DFT results

At the GGA-PBEsol level, a neutral iron-on-iridium antisite in FeIr4ZnGa2 in P4/mmm (32-atom cell) shows an average DOS within approximately ±0.4 eV of the Fermi level of 0.417 states/eV per atom, a spin polarization around the Fermi energy of -10.58 %, a net magnetic moment of the simulation cell (spin only) of 17.58 μ_B and a largest local spin magnetic moment μ_spin of 3.145 μ_B.
At the HSE06 level, a (10-10) slab of SrMg2Au4Al in R-3m (5.2 Å film) shows an average DOS within approximately ±0.2 eV of the Fermi level of 0.331 states/eV per atom.
At the HSE12s level, lanthanum at the barium position in Ba2OsHO6 in Cm (1 in 10) (remark: not the ground state) shows a computed energy of the lowest unoccupied state relative to the highest occupied state of 1.300 eV, a net magnetic moment of the simulation cell (spin only) of 6 μ_B and a largest local spin magnetic moment μ_spin of 0.988 μ_B.
According to r²SCAN, a neutral Ba vacancy in Ba2SrReO6 in R-3 (30-atom cell) has a net magnetic moment of the simulation cell (spin only) of 0.933 μ_B and a largest local spin magnetic moment μ_spin of 0.293 μ_B.
According to HSE06, Ba2Sr2P2O in I4/mmm has a stiffness matrix element C44 of 24.58 GPa, a Poisson's ratio (Hill) of 0.237, a polycrystalline P-wave velocity of 4.589 km/s, a transverse wave speed c_T in a polycrystalline solid of 2.695 km/s and a Debye characteristic temperature from elastic data of 291.6 K.
According to GGA-PBEsol, a (100) slab of V9Ir in C2/m (12.0 Å film) has an average DOS within approximately ±0.2 eV of the Fermi level of 1.325 states/eV per atom.
At the GGA-PBEsol level, a (001) thin film of BiAlO3 (about 10 Å thick (on the ordered crystal's own axes)) shows a computed E_g of 1.92 eV.
According to LDA, a (100) slab of GaAl4As2Sb3 in I-4m2 (8.4 Å film) has a VBM depth below vacuum of 5.03 eV.
According to HSE06, a (11-20) slab of RaPbTeO6 in P312 (8.3 Å film) has an electron affinity of 4.81 eV.
According to r²SCAN, ScCuOS in R-3m has a lattice parameter a of 3.627 Å and a c of 28.66 Å.
At the PET-OMat-S (machine-learned potential) level, SrAuP in Immm shows a lowest optical phonon frequency at Γ (imaginary shown as negative) of 55.55 cm⁻¹.
At the v2-sregTM level, SmRu2Ge2 in I4/mmm shows a net spin moment of 1.13 μB/atom.
According to GGA-PBEsol, Ge2SiN4 in R3m has an atomic volume of 9.4 Å3/atom.
At the HSE06 level, a neutral nickel-on-molybdenum antisite in MoNiB2 in Pnma (32-atom cell) shows an average DOS within approximately ±0.4 eV of the Fermi level of 0.229 states/eV per atom.
At the GGA-PBEsol level, Mn3Ge in P63/mmc shows an atomic volume of 11.5 Å3/atom.
According to HSE06, Au3AgSn3 in R-3 has a computed E_g of 0.00 eV.